Computed values

Within DFT (PBEsol), Mg2Ga(10-10) (space group #155) (6.2 Å film) is found to have a γ_surf of 0.76 J m-2.
Within DFT (r2SCAN), IrAl2(001) (space group #63) (12.4 Å film) is found to have a γ_surf of 1.84 J m-2.